First-principles data

Compound  Space group  Functional  Result  lab value
InO8V2Y  I-4m2, #119  r2SCAN meta-GGA  maximum Pockels coefficient r_max 1.29 pm/V; maximum n³r 10.4 pm/V; largest n³r divided by the dielectric constant along the field 0.48 pm/V  -
CaMgP2Se6  R3, #146  r2SCAN and r2SCAN+rVV10  maximum Pockels coefficient r_max 1.64 pm/V; maximum n³r 25.9 pm/V; largest n³r divided by the dielectric constant along the field 2.71 pm/V  -
NNa5O4W  Cmc2_1, #36  r2SCAN meta-GGA  maximum Pockels coefficient r_max 1.63 pm/V; maximum n³r 8.26 pm/V; largest n³r divided by the dielectric constant along the field 0.76 pm/V  -
AlBi3S6  Cmc2_1, #36  r2SCAN and r2SCAN+rVV10  maximum Pockels coefficient r_max 9.44 pm/V; maximum n³r 317 pm/V; largest n³r divided by the dielectric constant along the field 5.34 pm/V  -
BaMgSb2Sr  Cmc2_1, #36  r2SCAN and r2SCAN+rVV10  maximum Pockels coefficient r_max 1.86 pm/V; maximum n³r 45.9 pm/V; largest n³r divided by the dielectric constant along the field 2.90 pm/V  -
RbNbB2O6  Pmn21  r2SCAN meta-GGA  maximum Pockels coefficient r_max 2.23 pm/V; maximum n³r 13.0 pm/V; largest n³r divided by the dielectric constant along the field 1.23 pm/V  -
B2Se6Sr  Cmc2_1, #36  r2SCAN and r2SCAN+rVV10  maximum Pockels coefficient r_max 1.94 pm/V; maximum n³r 26.6 pm/V; largest n³r divided by the dielectric constant along the field 2.48 pm/V  -
YInTe3  Ama2  r2SCAN and r2SCAN+rVV10  maximum Pockels coefficient r_max 5.36 pm/V; maximum n³r 136 pm/V; largest n³r divided by the dielectric constant along the field 9.48 pm/V  -
ordered Mg0.5Cd0.5Se  Pmc2_1, #26  r2SCAN and r2SCAN+rVV10  maximum Pockels coefficient r_max 2.00 pm/V; maximum n³r 23.5 pm/V; largest n³r divided by the dielectric constant along the field 2.84 pm/V  -
Mg2ZnMoO6  R3  r2SCAN meta-GGA  maximum Pockels coefficient r_max 20.7 pm/V; maximum n³r 157 pm/V; largest n³r divided by the dielectric constant along the field 9.06 pm/V  -
OPb  Pmn2_1, #31  r2SCAN and r2SCAN+rVV10  maximum Pockels coefficient r_max 18.8 pm/V; maximum n³r 333 pm/V; largest n³r divided by the dielectric constant along the field 9.53 pm/V  -
Al2HgS4  I-4, #82  r2SCAN meta-GGA  maximum Pockels coefficient r_max 5.31 pm/V; maximum n³r 64.1 pm/V; largest n³r divided by the dielectric constant along the field 6.52 pm/V  -
O8W2Zr  P2_13, #198  r2SCAN meta-GGA  maximum Pockels coefficient r_max 0.57 pm/V; maximum n³r 3.54 pm/V; largest n³r divided by the dielectric constant along the field 0.31 pm/V; RI 1.84  -
InAl3As4  P-43m  r2SCAN meta-GGA  maximum Pockels coefficient r_max 1.67 pm/V; maximum n³r 44.9 pm/V; largest n³r divided by the dielectric constant along the field 4.01 pm/V; RI 2.998  -
BiMg2SbSr  P3m1, #156  r2SCAN and r2SCAN+rVV10  maximum Pockels coefficient r_max 0.89 pm/V; maximum n³r 25.1 pm/V; largest n³r divided by the dielectric constant along the field 1.63 pm/V  -
Pd4Sb4Zr3  I-42m, #121  r2SCAN meta-GGA  maximum Pockels coefficient r_max 1.14 pm/V; maximum n³r 80.8 pm/V; largest n³r divided by the dielectric constant along the field 4.04 pm/V  -
BO9WY3  P6_3, #173  r2SCAN meta-GGA  maximum Pockels coefficient r_max 1.70 pm/V; maximum n³r 14.4 pm/V; largest n³r divided by the dielectric constant along the field 0.90 pm/V  -
O2Si  C222_1, #20  r2SCAN meta-GGA  maximum Pockels coefficient r_max 0.22 pm/V; maximum n³r 0.68 pm/V; largest n³r divided by the dielectric constant along the field 0.18 pm/V  -
Ga2InN3  Cmc2_1, #36  r2SCAN meta-GGA  maximum Pockels coefficient r_max 1.29 pm/V; maximum n³r 20.1 pm/V; largest n³r divided by the dielectric constant along the field 1.67 pm/V  -
MgCdSeS  R3m  r2SCAN and r2SCAN+rVV10  maximum Pockels coefficient r_max 1.97 pm/V; maximum n³r 21.9 pm/V; largest n³r divided by the dielectric constant along the field 2.80 pm/V  -
CaO11Ta4  P6_322, #182  r2SCAN meta-GGA  maximum Pockels coefficient r_max 0.66 pm/V; maximum n³r 6.86 pm/V; largest n³r divided by the dielectric constant along the field 0.22 pm/V  -
natrolite (Na2Al2Si3O10·2H2O)  -  r2SCAN meta-GGA  maximum Pockels coefficient r_max 1.05 pm/V; maximum n³r 3.41 pm/V; largest n³r divided by the dielectric constant along the field 0.72 pm/V  -
ordered ZnTe0.25Se0.75  P-43m, #215  r2SCAN and r2SCAN+rVV10  maximum Pockels coefficient r_max 2.86 pm/V; maximum n³r 50.8 pm/V; largest n³r divided by the dielectric constant along the field 5.22 pm/V; RI 2.609  -
P10Zn7  Fdd2, #43  r2SCAN meta-GGA  maximum Pockels coefficient r_max 0.56 pm/V; maximum n³r 22.1 pm/V; largest n³r divided by the dielectric constant along the field 1.24 pm/V  -
MoO3  P6_3, #173  r2SCAN meta-GGA  maximum Pockels coefficient r_max 23.0 pm/V; maximum n³r 288 pm/V; largest n³r divided by the dielectric constant along the field 21.2 pm/V  -
kiddcreekite Cu6S8SnW  -  r2SCAN meta-GGA  maximum Pockels coefficient r_max 1.24 pm/V; maximum n³r 24.7 pm/V; largest n³r divided by the dielectric constant along the field 2.96 pm/V; RI 2.709  -
half-Heusler TiIrSb  F-43m  r2SCAN meta-GGA  maximum Pockels coefficient r_max 0.83 pm/V; maximum n³r 53.9 pm/V; largest n³r divided by the dielectric constant along the field 2.22 pm/V; RI 4.026  -
Mo3O12Y2  P-42_1m, #113  r2SCAN meta-GGA  maximum Pockels coefficient r_max 3.06 pm/V; maximum n³r 17.7 pm/V; largest n³r divided by the dielectric constant along the field 2.16 pm/V  -
CaZrV2O8  I-4m2  r2SCAN meta-GGA  maximum Pockels coefficient r_max 4.94 pm/V; maximum n³r 43.3 pm/V; largest n³r divided by the dielectric constant along the field 3.02 pm/V  -
eulytite (Bi4O12Si3)  -  r2SCAN meta-GGA  maximum Pockels coefficient r_max 0.48 pm/V; maximum n³r 3.73 pm/V; largest n³r divided by the dielectric constant along the field 0.24 pm/V; RI 1.985  refractive index 2.05 (eulytine, at 589 nm)
GaO5ScSr2  Ima2, #46  r2SCAN meta-GGA  maximum Pockels coefficient r_max 2.88 pm/V; maximum n³r 20.2 pm/V; largest n³r divided by the dielectric constant along the field 0.97 pm/V  -
luzonite-type In0.25Ga0.75P  P-43m, #215  r2SCAN meta-GGA  maximum Pockels coefficient r_max 1.84 pm/V; maximum n³r 54.1 pm/V; largest n³r divided by the dielectric constant along the field 4.54 pm/V; RI 3.087  -